Ag2SiTe3 [Cmc21] by SevenNet-0 (machine-learned potential) → arithmetic mean of the Voigt and Reuss shear moduli 7.96 GPa, modulus of elasticity (Hill average) 22.29 GPa, maximum phonon frequency at Γ (simulation cell) 338.4 cm-1, Poisson's ratio (Voigt–Reuss–Hill average) 0.400, longitudinal wave speed cL in a polycrystal 2.935 km s⁻¹, transverse wave speed cT in a polycrystalline solid 1.199 km s⁻¹
monoclinic Sn₄Si₄CGe₇ [Cm, monoclinic] by GFN1-xTB (tight binding) → arithmetic mean of the Voigt and Reuss shear moduli 27.19 GPa, modulus of elasticity (Hill average) 71.89 GPa, Poisson's ratio (Voigt–Reuss–Hill average) 0.322, Vickers hardness predicted by an empirical model 4.105 GPa
Al4SnGeTe2 [I-4] by MACE-MPA-0 (machine-learned potential) → arithmetic mean of the Voigt and Reuss shear moduli 19.66 GPa, modulus of elasticity (Hill average) 51.94 GPa, maximum phonon frequency at Γ (simulation cell) 309.6 cm-1, mixing enthalpy with respect to I4̄2d Al₂GeTe and I4̄2d Al₂SnTe 0.188 meV/atom, Poisson's ratio (Voigt–Reuss–Hill average) 0.321, longitudinal wave speed cL in a polycrystal 4.331 km s⁻¹
monoclinic intermetallic Ba₂Ag₂Sn [C2/c, monoclinic] by PET-MAD-S 1.6 (machine-learned potential) → arithmetic mean of the Voigt and Reuss shear moduli 15.64 GPa, modulus of elasticity (Hill average) 41.05 GPa, Poisson's ratio (Voigt–Reuss–Hill average) 0.312, longitudinal wave speed cL in a polycrystal 2.959 km s⁻¹, transverse wave speed cT in a polycrystalline solid 1.546 km s⁻¹, Debye temperature from elastic constants 164.1 K